First-principles data

At the r2SCAN level, YbZnN (P4/nmm) shows a DOS at EF with SOC of 1.24 per eV per atom.
At the r2SCAN level, Ti4Nb2Bi (C2) shows a DOS at EF with SOC of 0.97 per eV per atom.
At the r2SCAN level, TaCoNi2 (Pmmn) shows a DOS at EF with SOC of 0.40 per eV per atom and a cohesive energy with SOC of 5.59 eV/atom.
At the r2SCAN level, Pu2Rh3Ga (R-3m) shows a DOS at EF with SOC of 1.20 per eV per atom.
At the r2SCAN level, NbIrAl2 (P4/mmm) shows a DOS at EF with SOC of 0.26 per eV per atom and a cohesive energy with SOC of 5.68 eV/atom.
At the r2SCAN level, Zr2SnSb3 (P-4m2) shows a DOS at EF with SOC of 0.31 per eV per atom.
According to r2SCAN, Ca2NbIr4Ge3 (P-4m2) has a DOS at EF with SOC of 0.56 per eV per atom.
According to r2SCAN, NaInSn (P6_3mc) has a DOS at EF with SOC of 0.09 per eV per atom.